Computed values

Crystal  System  Theory  Remark  Chemical shift of the O K absorption edge onset vs. the same atom with the defect absent [eV]  E_centroid(with defect) − E_centroid(without defect) for the same atom's O K-edge absorption [eV]
amorphous In-Ga-Zn oxide (In:Ga:Zn = 1:1:2)  O atom (neighbours Ga at 1.86 Å (which has 4 O), Zn at 1.93 Å (4 O), Zn at 1.98 Å (4 O), Zn at 2.27 Å (4 O); 2.73 Å from the defect) at an O vacancy (charge 0; the missing O was bonded to 1 Ga and 2 Zn; nearest metals Ga at 1.5 Å, Zn at 1.6 Å, Zn at 1.7 Å, Zn at 3.2 Å and Ga at 3.3 Å)  r2SCAN with a full core hole  such values missed their lab check; a learned potential made the glass  0.11  -0.08
InGaZnO4 in the amorphous phase  O atom (of a hydroxyl; neighbours Zn at 1.99 Å (which has 4 O), Zn at 2.04 Å (6 O), In at 2.15 Å (6 O); H at 1.007 Å; 1.01 Å from the defect) at interstitial H (charge +1; as a hydroxyl; nearest metals Zn at 2.3 Å, Zn at 2.3 Å, Zn at 2.6 Å, Zn at 2.6 Å and In at 2.8 Å)  r2SCAN with a full core hole  such values missed their lab check; a learned potential made the glass  1.86  1.43
amorphous InGaZnO_x (In/Ga/Zn molar ratio 2/2/1)  O atom (of a hydroxyl; neighbours Ga at 2.02 Å (which has 5 O), Zn at 2.07 Å (4 O), In at 2.48 Å (6 O); H at 0.979 Å; 0.98 Å from the defect) at interstitial H (charge +1; as a hydroxyl; nearest metals Ga at 2.5 Å, Zn at 2.6 Å, In at 2.8 Å, In at 2.8 Å and In at 3.0 Å)  r2SCAN with a full core hole  such values missed their lab check; a learned potential made the glass  2.07  0.68
amorphous In-Ga-Zn oxide (In:Ga:Zn = 2:1:1)  O atom (neighbours Ga at 1.82 Å (which has 4 O), Zn at 1.88 Å (4 O), Zn at 2.01 Å (4 O), Ga at 2.22 Å (5 O); 3.53 Å from the defect) at an O vacancy (charge +2; the missing O was bonded to 2 In and 2 Zn; nearest metals Zn at 1.8 Å, Zn at 2.1 Å, In at 2.3 Å, In at 2.7 Å and Ga at 3.3 Å)  LAK with a full core hole on r2SCAN geometries  such values missed their lab check; a learned potential made the glass; includes a lasting rearrangement of the glass  0.22  0.56
Ga2O3 in the amorphous phase  O atom (neighbours Ga at 1.88 Å (which has 4 O), Ga at 1.89 Å (4 O), Ga at 1.95 Å (5 O); 1.97 Å from the defect) at an O vacancy (charge +2; the missing O was bonded to 2 Ga; nearest metals Ga at 2.4 Å, Ga at 2.7 Å, Ga at 3.0 Å, Ga at 3.3 Å and Ga at 3.5 Å)  r2SCAN with half a core hole  such values missed their lab check; a learned potential made the glass  -0.24  -0.43
amorphous InGaZnO_x (In/Ga/Zn molar ratio 5/1/3)  O atom (neighbours Ga at 1.86 Å (which has 4 O), Zn at 1.98 Å (4 O), In at 2.19 Å (6 O), In at 2.21 Å (5 O); 3.99 Å from the defect) at an O vacancy (charge 0; the missing O was bonded to 3 In and 1 Zn; nearest metals In at 1.7 Å, In at 1.9 Å, Zn at 2.2 Å, In at 2.7 Å and In at 3.5 Å)  r2SCAN with a full core hole  such values missed their lab check; a learned potential made the glass  0.17  -0.24
amorphous InGaZnO_x (In/Ga/Zn molar ratio 10/1/1)  O atom (neighbours Ga at 1.86 Å (which has 4 O), In at 2.06 Å (5 O), In at 2.17 Å (3 O); 3.22 Å from the defect) at an O vacancy (charge 0; the missing O was bonded to 3 In; nearest metals In at 1.4 Å, In at 2.1 Å, In at 2.2 Å, In at 3.2 Å and In at 3.6 Å)  LAK with a full core hole on r2SCAN geometries  such values missed their lab check; a learned potential made the glass  -0.73  -0.19
amorphous InGaZnO_x (In/Ga/Zn molar ratio 1/3/2)  O atom (neighbours Ga at 1.93 Å (which has 4 O), Ga at 1.96 Å (3 O), Ga at 2.01 Å (4 O), In at 2.41 Å (5 O); 2.36 Å from the defect) at an O vacancy (charge 0; the missing O was bonded to 3 Ga; nearest metals Ga at 1.4 Å, Ga at 1.7 Å, Ga at 2.1 Å, Ga at 3.5 Å and Ga at 3.5 Å)  r2SCAN with a full core hole  such values missed their lab check; a learned potential made the glass  -0.21  -0.31
amorphous In-Ga-Zn oxide (In:Ga:Zn = 5:1:6)  O atom (neighbours Ga at 1.85 Å (which has 4 O), Zn at 2.03 Å (4 O), In at 2.12 Å (5 O); 3.22 Å from the defect) at an O vacancy (charge 0; the missing O was bonded to 3 In; nearest metals In at 1.3 Å, In at 2.2 Å, In at 3.0 Å, Zn at 3.3 Å and In at 3.3 Å)  r2SCAN with a full core hole  such values missed their lab check; a learned potential made the glass; includes a lasting rearrangement of the glass  -0.46  0.23
amorphous In-Ga-Zn oxide (In:Ga:Zn = 4:2:3)  O atom (of a hydroxyl; neighbours Zn at 2.00 Å (which has 4 O), In at 2.13 Å (6 O), In at 2.22 Å (6 O); H at 1.026 Å; 1.03 Å from the defect) at interstitial H (charge +1; as a hydroxyl; nearest metals Zn at 2.2 Å, Zn at 2.6 Å, In at 2.6 Å, In at 2.7 Å and In at 2.8 Å)  LAK with a full core hole on r2SCAN geometries  such values missed their lab check; a learned potential made the glass  2.05  1.33
amorphous InGaZnO_x (In/Ga/Zn molar ratio 3/1/2)  O atom (of a hydroxyl; neighbours In at 2.21 Å (which has 6 O), In at 2.21 Å (5 O), In at 2.21 Å (6 O); H at 0.999 Å; 1.0 Å from the defect) at interstitial H (charge +1; as a hydroxyl; nearest metals Ga at 2.4 Å, In at 2.6 Å, In at 2.6 Å, Zn at 2.7 Å and In at 2.8 Å)  LAK with a full core hole on r2SCAN geometries  such values missed their lab check; a learned potential made the glass  2.30  1.22
amorphous InGaZnO_x (In/Ga/Zn molar ratio 2/1/2)  O atom (neighbours Ga at 1.81 Å (which has 4 O), In at 2.01 Å (4 O), Zn at 2.02 Å (4 O); 1.88 Å from the defect) at an O vacancy (charge +2; the missing O was bonded to 2 In, 1 Ga and 1 Zn; nearest metals Ga at 2.1 Å, Zn at 2.4 Å, In at 2.4 Å, In at 2.6 Å and Ga at 3.2 Å)  LAK with a full core hole on r2SCAN geometries  such values missed their lab check; a learned potential made the glass  0.14  -0.02
amorphous InGaZnO_x (In/Ga/Zn molar ratio 1/3/6)  O atom (neighbours Ga at 1.76 Å (which has 3 O), In at 2.08 Å (5 O), Zn at 2.11 Å (4 O); 3.23 Å from the defect) at an O vacancy (charge +2; the missing O was bonded to 2 Ga and 2 Zn; nearest metals Zn at 2.4 Å, Ga at 2.4 Å, Zn at 2.5 Å, Ga at 3.0 Å and Zn at 3.1 Å)  LAK with a full core hole on r2SCAN geometries  such values missed their lab check; a learned potential made the glass  -0.51  -0.07
amorphous InGaZnO_x (In/Ga/Zn molar ratio 3/1/1)  O atom (of a hydroxyl; neighbours In at 2.28 Å (which has 6 O), In at 2.30 Å (6 O), In at 2.31 Å (6 O); H at 0.977 Å; 0.98 Å from the defect) at interstitial H (charge +1; as a hydroxyl; nearest metals In at 2.6 Å, Zn at 2.7 Å, In at 2.7 Å, Ga at 2.7 Å and In at 2.8 Å)  r2SCAN with half a core hole  such values missed their lab check; a learned potential made the glass  1.89  1.14
amorphous In-Zn-O with In:Zn = 1:1  O atom (of a hydroxyl; neighbours Zn at 2.06 Å (which has 4 O), In at 2.28 Å (6 O), In at 2.29 Å (6 O); H at 0.972 Å; 0.97 Å from the defect) at interstitial H (charge +1; as a hydroxyl; nearest metals Zn at 2.5 Å, In at 2.6 Å, In at 2.6 Å, Zn at 2.6 Å and Zn at 2.9 Å)  r2SCAN with half a core hole  such values missed their lab check; a learned potential made the glass; includes a lasting rearrangement of the glass  2.11  1.18
amorphous InGaZnO_x (In/Ga/Zn molar ratio 1/2/1)  O atom (of a hydroxyl; neighbours Zn at 2.03 Å (which has 4 O), In at 2.14 Å (6 O), In at 2.44 Å (6 O); H at 0.973 Å; 0.97 Å from the defect) at interstitial H (charge +1; as a hydroxyl; nearest metals Zn at 2.4 Å, In at 2.6 Å, In at 2.6 Å, Ga at 2.9 Å and Ga at 3.0 Å)  r2SCAN with a full core hole  such values missed their lab check; a learned potential made the glass  1.54  0.76